Compound & Functional & Remark & Result \\
\hline
Ga0.0625Al0.9375P–Ga0.0625Al0.9375As heterointerface, strained to In0.3125Al0.6875P (001) & HSE06 with spin–orbit coupling & - & conduction-band offset (Ga0.0625Al0.9375As minus Ga0.0625Al0.9375P) 0.346 eV; valence-band offset (Ga0.0625Al0.9375P minus Ga0.0625Al0.9375As) -0.450 eV; theoretical E_g(Ga0.0625Al0.9375P) 1.984 eV; theoretical E_g(Ga0.0625Al0.9375As) 1.880 eV \\
fluorite-type NiSi2(111) on a cubic Ba2MgWO6(111) substrate & r²SCAN+rVV10 & this method failed a lab check: work of separation & ideal work of separation (W_sep) 1.10 J m⁻² \\
cubic TaN(100) on a cubic ZrO2(111) substrate & r²SCAN+rVV10 & this method failed a lab check: work of separation & ideal work of separation (W_sep) 1.71 J m⁻² \\
SrSi deposited on 6H-SiC(0001) & r2SCAN & - & interface energy per unit area 1.85 J m⁻² \\
Ge0.96875Si0.03125–Ge0.6875Si0.3125 heterointerface, strained to Ge (001) & HSE06 with spin–orbit coupling & - & conduction-band offset (Ge0.6875Si0.3125 minus Ge0.96875Si0.03125) -0.147 eV; valence-band offset (Ge0.96875Si0.03125 minus Ge0.6875Si0.3125) 0.168 eV; theoretical E_g(Ge0.96875Si0.03125) 0.733 eV; theoretical E_g(Ge0.6875Si0.3125) 0.753 eV \\
pyrite-type PdAs2(100) on an orthorhombic BaZnOS(010) substrate & r²SCAN+rVV10 & - & d_min (film–substrate) 2.43 Å; interfacial dipole 1.04 eV \\
Ge0.4375Si0.5625–Sn0.03125Si0.96875 heterointerface, strained to Si (001) & HSE06 with spin–orbit coupling & - & conduction-band offset (Sn0.03125Si0.96875 minus Ge0.4375Si0.5625) -0.162 eV; valence-band offset (Ge0.4375Si0.5625 minus Sn0.03125Si0.96875) 0.316 eV; theoretical E_g(Ge0.4375Si0.5625) 0.816 eV; theoretical E_g(Sn0.03125Si0.96875) 0.971 eV \\
ferroelectric orthorhombic ZrO2(210) on a hexagonal Ti(0001) substrate & r²SCAN+rVV10 & an idealized interface; this method failed its lab check & inverse interface capacitance (electronic response only) -3.8 m²/F; interface contribution to EOT (frozen ions) -1.3 Å \\
Cu(001) on top of HfO2(210) (polar orthorhombic hafnia structure) & r²SCAN+rVV10 & - & interface spacing 1.80 Å \\
amorphous Ga0.7Ti0.3O1N0.43 on monolayer MoS2 & dielectric-dependent PBE0 & a learned potential made the glass; this method failed its lab check & theoretical energy gap of the insulator 4.159 eV \\
R-3c Zr3O(10-11) on Fm-3m NaCl(100) & r²SCAN+rVV10 & this method failed a lab check: work of separation & ideal work of separation (W_sep) 0.66 J m⁻² \\
RuAl(110) on top of TaB(101) (CrB type) & r²SCAN+rVV10 & - & separation work 4.22 J m⁻²; work of adhesion (capped at twice the metal surface energy) 4.22 J m⁻²; equilibrium contact angle 56 degrees; interface spacing 1.79 Å \\